First-principles data

Formula  Symmetry  Case  Functional  Remark  net μ_spin per cell [μB]  Highest spin magnetic moment among all atomic sites [μB]
ZrHfGe2O8  I-4  neutral vacancy on the germanium sublattice (V(Ge)) (site 1 of 2), supercell of 24 atoms  DFT-PBE  -  4  0.720
ordered AlAs0.5P0.5  P-4m2  neutral vacancy on the phosphorus sublattice (V(P)), supercell of 64 atoms  PBE+D3(BJ)  -  0.996  0.034
Sb4SSeTe4  -  tin replacing antimony (Sn(Sb)) (site 4 of 4) in a sheet, on 1 of 8 sublattice sites  DFT-PBEsol  doubtful  0.365  0.043
hexagonal graphite (C)  -  substitutional lithium (Li(C)) (site 1 of 2), Li doping level: 2.08%  DFT-r2SCAN  doubtful: the cell's symmetry or starting geometry may have kept it from a lower structure  3  0.294